Calculated properties

Task: estimate the RS-DDH result for triclinic C24H16F4I2N2 [P-1, No. 2].
Answer: calculated energy band gap 5.3 eV

Task: estimate the DFT-HSE06 result for tetragonal Cd1 Ge1 Mn1 [P4/nmm, No. 129].
Answer: calculated energy band gap 0.0 eV